Crystal, Symmetry, Functional, Result
RuSr3LiO6, #167, HSE06, calculated lowest direct bandgap 2.93 eV
C10H12ClNO3S, P-1, HSE06, calculated lowest direct bandgap 4.84 eV; calculated band gap including spin-orbit coupling 4.80 eV
Ni5O8, #12, HSE06, calculated lowest direct bandgap 2.33 eV
LaIrF7, P21/c, HSE06, calculated lowest direct bandgap 2.24 eV